First-principles data

PBEsol+SOC predicts that Mn2O3 (Ia-3) has a net magnetic moment of 1.60 μB per atom.
PBEsol predicts that orthorhombic FeIr2Co intermetallic (No. 59) (biaxially strained by +2% in the (001) plane) (remark: doubtful) has a net magnetic moment of 0.64 μB per atom.
HISS predicts that rhombohedral manganese aluminum lead oxide (MnAl2PbO6) (No. 146) (remark: not the ground state) has a net magnetic moment of 0.30 μB per atom.
PBEsol gives Fe3Ni (R-3m) a net magnetic moment of 2.05 μB per atom.